Simulation summary

crystal & method & niobium 4d occupation number per atom & occupied Nb 4d band center relative to the valence band maximum [eV] & oxygen 2p occupation number per atom & occupied O 2p band center relative to the valence band maximum [eV] \\
\hline
tetragonal tungsten bronze K$_2$CeNb$_5$O$_{15}$ & r2SCAN+U & 2.5 & -5.69 & 4.9 & -4.18 \\